Calculations on substitutional lead on the silver site (Pb_Ag) in orthorhombic MgAg2GeS4 (Pmn2_1) (with 6.25% lead) with DFT-HSE06 yield a theoretical gap between filled and empty levels of 0.000 eV.
With DFT-r2SCAN, we obtain for the (010) surface plane of monoclinic MgPd3P (P2_1/m) (t_film = 5.9 Å) a work function of 4.24 eV.
With DFT-r2SCAN, we obtain for the (100) surface plane of monoclinic Hf2Te3 (P2_1/m) (t_film = 13.9 Å) a mean distance to the nearest neighbour of 2.852 Å, a distance between the film's outermost nuclei of 13.63 Å and a shortest distance between two atoms of 2.768 Å.
With DFT-PBEsol, we obtain for tetragonal Hf2Sb (I4/mmm) a density of states within about 0.2 eV of the Fermi level of 0.820 states/eV per atom and a mean Fermi velocity of 3.365 10⁵ m/s.